Computed values

elementary step BH₂OC(CF₃)(CHC(CF₃)(O))* → BHOC(CF₃)(CHC(CF₃)(O))* + H* over the Rh(211) slab by harmonic transition-state theory on RPBE//rev-vdW-DF2 (remark: a lower, chelated state may have been missed) → log10 of the forward rate constant in s⁻¹ at 200 °C 13.0, log10 of the forward rate constant in s⁻¹ at 300 °C 13.1, log10 of the forward rate constant in s⁻¹ at 400 °C 13.1
Mn on the Ru site at the coincidence interface between RuAl(110) and O-terminated α-quartz SiO₂(0001), substituting on the most compressed Ru site, one solute atom per 1.26 nm², matched at 10:6 surface cells, rotated by 0°, SiO₂ strained by 1.1% and -1% by r2SCAN (remark: not checked against measurements; an idealized interface, with no sites tried inside the SiO2; the partner has distorted; the host has moments that may be an artifact; the interface was relaxed in a higher electronic state) → ΔE_seg from a substitutional site in bulk RuAl (negative = attractive) 0.02 eV
I adsorbed on the Ir(111) surface with 1.9 preadsorbed EtCp ligands per nm², 1.61 nm² of surface per periodic cell by RPBE//rev-vdW-DF2 (remark: the same calculation in rev-vdW-DF2 missed its lab check on clean surfaces; the clean surface's cell may differ in width) → change in adsorption energy relative to the clean surface (positive = weaker binding) 0.36 eV
Mo(CH₂CHCHCH₂)₃* → Mo(CH₂CHCHCH₂)₂(CH₂CHCCH₂)* + H* on Mo(110) precovered with 1.7 CH₂CHCHCH₂/nm², 1.75 nm² of surface per periodic cell by rev-vdW-DF2 → d_TS(C-H), breaking bond 1.51 Å, magnitude of the imaginary frequency at the transition state in the rigid-slab approximation 1067 cm⁻¹, Bader charge on the adsorbate in the transition state (net) -3.16 e, ΔZPE‡ (forward) -0.12 eV